First-principles data

DFT (r2SCAN) gives an O atom (bonded to 1 In, 1 Ga and 1 Zn; to 1 In, 1 Ga and 2 Zn without the defect; 2.83 Å from the defect) at an O vacancy holding one H (charge +1; as H on metal; the missing O was bonded to 1 In and 2 Zn; nearest metals Zn at 1.5 Å, Zn at 1.6 Å, In at 2.5 Å, Ga at 2.9 Å and Zn at 3.4 Å) in low-density amorphous InGaZnO₄ (5.53 g/cm³) (remark: such values missed their lab check; a learned potential made the glass; the sign means little, as η is near 1) a quadrupole coupling C_Q of ¹⁷O of 3.26 MHz and a field-gradient asymmetry η of 0.96.